Calculated properties

a mean-field microkinetic model on optB88-vdW//rev-vdW-DF2 (worse than guessing on published processes) run on [Cu(iPr-amd)]2/N2O thermal ALD of Cu on Cu(111), doses: 10 Pa for 2 s then 100 Pa for 10 s, with 5 s purges, iPr-amd: N,N'-diisopropylacetamidinate (remark: this model missed its lab check; the precursor already loosens a ligand as it lands; the model has no sink for the precursor's carbon, so any that stays limits growth; saturation is unsure, as dense layers rebuild the surface; unlimited, CVD-like growth from an endless supply of gas, with solid Cu3N (which is unstable to its elements at 300 °C, and so stands for an impure film) favoured) finished: net Cu growth per cycle (200 °C) = 400 atoms/nm²